Simulation summary

monoclinic GeO12Si4Sn [C2, monoclinic]
functional: rigid-ion Morse (force field)
Hill-averaged shear modulus GH: 21.95 GPa
Young's modulus (Voigt–Reuss–Hill average): 51.57 GPa
highest zone-center phonon frequency of the computed cell: 1063 1/cm
ν_VRH: 0.174
longitudinal wave velocity of the polycrystalline aggregate: 4.150 km/s
speed of sound (shear waves, polycrystal): 2.606 km/s